Simulation summary

Task: estimate the PBE result for Ba2BiTaO6 (Pmm2) (on the lattice of Pb2BiTaO6) (remark: doubtful).
Answer: m_h* (harmonic average over directions) 1.063 mₑ

Q: What does r2SCAN give for KCaHfNbO6 (F-43m) (remark: doubtful)?
A: The m_h* (harmonic average over directions) is 1.404 mₑ.

Q: What does PBEsol give for YScIn2Al2N6 (P3m1) (uniaxial strain ∥ [0001]: +0.5%)?
A: The m_h* (harmonic average over directions) is 0.708 mₑ, the E_strained − E_unstrained is 0.293 meV/atom and the stress along the uniaxial loading direction (positive for tension) is 1.860 GPa.

Task: estimate the PBE result for Ba2ZrTiO6 (Pmm2) (-2.25% biaxial strain in (001), no Poisson relaxation) (remark: doubtful).
Answer: m_h* (harmonic average over directions) 1.293 mₑ and E_strained − E_unstrained 18.42 meV/atom

Task: estimate the PBE result for K4Na4SiGe3As8 (C2) (-1.2% (001) biaxial strain).
Answer: m_h* (harmonic average over directions) 1.340 mₑ, E_strained − E_unstrained 0.953 meV/atom and average in-plane stress (tensile positive) -0.409 GPa

Q: What does LDA give for SnGeSi14 (P-42m) (remark: doubtful: the gap is so narrow that the bands may be inverted)?
A: The m_h* (harmonic average over directions) is 0.219 mₑ.

Task: estimate the GLLB-SC result for rock-salt MgS (Fm-3m) (+2% (001) biaxial strain).
Answer: m_h* (harmonic average over directions) 0.579 mₑ

Q: What does LDA give for a two-dimensional structure of Sb8Se6Te5S?
A: The m_h* (harmonic average over directions) is 0.249 mₑ.